First-principles data

| Formula | Symmetry | Case | Method | Remark | Result | observed |
|---|---|---|---|---|---|---|
| trigonal Zr6CN5 | P-3m1, #164 | - | DFT-PBE | doubtful | lattice parameter c 15.98 angstrom | - |
| rhombohedral RuFe3C4 | R3, #146 | ε_biax = -2.25% in the (11-20) plane | DFT (LDA) | - | lattice parameter c 6.820 angstrom; mass density 7.949 g/cm^3; average nearest-neighbor distance ⟨dNN⟩ 1.869 angstrom; shortest Ru–X distance (X in the first shell) 1.942 angstrom; maximum distance from Ru to its first-shell neighbors 2.026 angstrom; out-of-plane strain ε⊥ for the (11-20) orientation 0.826 % | - |
| SnO | Pmn21 | +1% uniaxial strain along [001] | PBE+D3(BJ) | doubtful | lattice parameter c 3.951 angstrom | - |
| corundum-type dirhodium trioxide | - | ε_biax = +1% in the (10-10) plane | DFT-PBEsol | - | lattice parameter c 14.04 angstrom; mass density 7.885 g/cm^3; average nearest-neighbor distance ⟨dNN⟩ 2.035 angstrom; shortest O–X distance (X in the first shell) 2.035 angstrom; maximum distance from O to its first-shell neighbors 2.079 angstrom; out-of-plane strain ε⊥ for the (10-10) orientation -1.092 % | unstrained Rh2O3 (corundum, low-temperature modification, R-3c): a = 5.108, c = 13.87 Å; unstrained Rh2O3 (hexagonal, R-3c): density = 8.2 g/cm³ (298 K) |
| trigonal ordered In0.25Sc0.25Al0.5N | P3m1, #156 | ε_biax = +2% in the (10-10) plane | DFT-PBE | - | lattice parameter c 10.97 angstrom; mass density 4.225 g/cm^3; average nearest-neighbor distance ⟨dNN⟩ 1.987 angstrom; shortest Sc–X distance (X in the first shell) 2.061 angstrom; maximum distance from Sc to its first-shell neighbors 2.176 angstrom; out-of-plane strain ε⊥ for the (10-10) orientation -1.542 % | - |
| trigonal AgInAu2Sn | P3m1, #156 | ε_biax = +2.4% in the (10-10) plane | DFT-PBE | - | lattice parameter c 6.269 angstrom; mass density 10.70 g/cm^3; average nearest-neighbor distance ⟨dNN⟩ 2.829 angstrom; shortest Sn–X distance (X in the first shell) 2.837 angstrom; maximum distance from Sn to its first-shell neighbors 3.691 angstrom; out-of-plane strain ε⊥ for the (10-10) orientation -3.583 % | - |
| trigonal PtNi3Cu2Al4 | P3m1, #156 | ε_biax = -0.5% in the (10-10) plane | DFT-PBEsol | - | lattice parameter c 9.761 angstrom; mass density 7.426 g/cm^3; average nearest-neighbor distance ⟨dNN⟩ 2.381 angstrom; shortest Pt–X distance (X in the first shell) 2.518 angstrom; maximum distance from Pt to its first-shell neighbors 2.775 angstrom; out-of-plane strain ε⊥ for the (10-10) orientation 0.499 % | - |
| rhombohedral ordered Sc0.8In0.2N | R-3m, #166 | +1.5% [11-20] uniaxial strain | DFT-r2SCAN | - | lattice parameter c 39.05 angstrom; mass density 5.125 g/cm^3; average nearest-neighbor distance ⟨dNN⟩ 2.253 angstrom; shortest In–X distance (X in the first shell) 2.297 angstrom; maximum distance from In to its first-shell neighbors 2.328 angstrom; average transverse strain -0.288 % | - |